Simulation summary

WC in P-6m2, S trapped at a vacancy of W, S next to 2 C, including the vacancy's formation, S taken from S2 gas, removed W referred to the pure element; r²SCAN+rVV10 on rescaled r²SCAN geometries (remark: not checked against measurements); solution energy E$_{sol}$ excluding zero-point energy: 6.16 eV; solution energy with zero-point vibrational energy (ZPVE) evaluated at the r2SCAN level: 6.19 eV
pentatitanium trisilicide in P6$_{3}$/mcm, In dopant on a Si site; optB86b-vdW on r²SCAN geometries (remark: not checked against measurements); heat of solution of indium (references: bulk In and bulk Si): 2.28 eV
tantalum mononitride in P$\bar{6}$m2, Pd dopant on a N site; PBEsol on r²SCAN geometries (remark: not checked against measurements); solution energy of Pd relative to bulk Pd and N$_{2}$: 10.09 eV
trimolybdenum silicide in Pm$\bar{3}$n, Al dopant on a Mo site, rich limits from the elemental reference phases or the onset of spontaneous vacancy formation, neglecting secondary compound phases; PBEsol on r²SCAN geometries (remark: not checked against measurements); Al impurity formation energy in the Mo-rich limit, referenced to bulk Al: 0.98 eV; Al impurity formation energy in the Si-rich limit, referenced to bulk Al: 0.49 eV